{"formula": "Cs₂AgBr", "sg": "R3m", "xc": "HSE06 hybrid DFT", "formation enthalpy [eV per atom]": -0.90}